DFT results

The initial uptake of MoO2Cl2 after the inhibitor acetylacetone (enol) (100 Pa; a full layer wherever it stays) on bare Mo(110) against ZrO2(-111) (monoclinic, hydroxylated, 4.5 bridging OH per nm²) (precursor at 10 Pa) was studied in transition-state theory on rev-vdW-DF2//r2SCAN+rVV10 (no better than guessing on published processes) (remark: this method missed its lab check on sticking probabilities; first steps on ideal surfaces, not a film's selectivity; this approach missed its lab check on selectivity; uptake on Mo(110) is rough; uptake on ZrO2 may be too low), where its log10 of the uptake rate ratio of Mo(110) to ZrO2 at 400 °C equals 3.2.